{"compound": "Sn2AgSe4", "space_group": "I-4", "method": "r2SCAN+rVV10", "distance between the nearest tin and selenium atoms [Å]": 2.56, "distance between the nearest silver and selenium atoms [Å]": 2.66}